DFT results

LAK predicts that AlBN2 (space group Pmm2) (remark: doubtful: it includes the strain energy of another functional's geometry) has a ΔEf of -0.95 eV per atom.